rev-vdW-DF2 run on adsorbed BO on Mo(110) finished: shortest bond from adsorbate B to surface Mo = 2.11 Å, shortest bond from adsorbate O to surface Mo = 2.25 Å, B-O bond length within the adsorbate = 1.33 Å